DFT results

Calculations on LiIO3 [P63] with WC (remark: doubtful: it includes the strain energy of another functional's geometry) yield an E$_f$ of -0.89 eV per atom. As measured, it has a formation enthalpy of -120.31 kcal/mol (298 K).

Calculations on Zn$_2$Hg$_4$S$_3$Te$_3$ [Pm, #6] with DFT (PBEsol) yield an E$_f$ of -0.25 eV per atom.